Simulation summary

Q: What does GGA-PBEsol give for the YNi2Zn3 (20-21) surface (#191) (ISPIN = 1)?
A: The surface energy σ is 1.6 J/m².

Task: estimate the r2SCAN meta-GGA result for Co3SbTe3Se2 (#4).
Answer: maximum magnetic moment on an individual atom 1.23 Bohr magnetons and lowest energy among non-FM spin configurations, referenced to FM 24 meV per magnetic atom

Task: estimate the r2SCAN meta-GGA result for Sr5Si2IF (#140).
Answer: formation enthalpy -1.3 eV per atom

Task: estimate the r²SCAN+rVV10 result for HfSn2O6 (#60).
Answer: formation enthalpy -2.6 eV per atom

Q: What does r²SCAN+U give for K3WO5 (#15)?
A: The maximum magnetic moment on an individual atom is 0.93 Bohr magnetons, the volume magnetization μ0M is 0.07 T and the lowest energy among non-FM spin configurations, referenced to FM is 1 meV per magnetic atom.

Q: What does r²SCAN+U give for Na4Ni5Nb2O12 (#3)?
A: The theoretical density is 5.10 g/cm3 and the energy relative to the most stable decomposition products is 91 meV per atom.

Task: estimate the r2SCAN meta-GGA result for Zr2MnAl3 (P63/mmc).
Answer: calculated bandgap energy 0.0 eV

Task: estimate the r2SCAN meta-GGA result for the MgZn2O3 (11-20) surface (#169).
Answer: surface energy σ 1.2 J/m²

Task: estimate the r²SCAN+rVV10 result for the CoZn3 (221) surface (#221).
Answer: workfunction 4.5 eV

Q: What does r2SCAN meta-GGA give for TaBO4 (I41/a)?
A: The magnetization M is 0.0 μ_B/atom.

Q: What does r2SCAN meta-GGA give for BaLaPd2 (#38)?
A: The G-modulus is 14 GPa and the E-modulus is 38 GPa.

Q: What does r2SCAN meta-GGA give for IrPtZn2 (#123)?
A: The atomic volume is 14 Å³ per atom.

Task: estimate the DD-RSH-CAM with spin-orbit coupling result for KAu3S2 (P-3m1).
Answer: calculated bandgap energy 2.8 eV

Task: estimate the r2SCAN meta-GGA result for the Cu27Se16 (10-1) surface (#6) (remark: perhaps lowered by a distortion).
Answer: surface energy σ 0.2 J/m²

Task: estimate the a learned potential, Reuss's bound at 300 K, on a structure that the potential relaxed and DFT didn't result for Lu2BiO2 (I4/mmm).
Answer: bulk modulus in the Reuss approximation at 300 K computed with a machine-learned force field 77.3 GPa

Q: What does r²SCAN+U give for BeV2O6 (#2) (element: Na)?
A: The avg. E_bind per interstitial Na atom is 2.61 eV, the average Na insertion potential vs. Na metal is 2.61 V, the volume increase of the Na-filled structure relative to the unfilled host is -6.4 %, the moles of Na atoms taken up per mole of host formula units is 1 and the E_hull of the Na-filled phase (that phase excluded from the hull) is 97 meV per atom.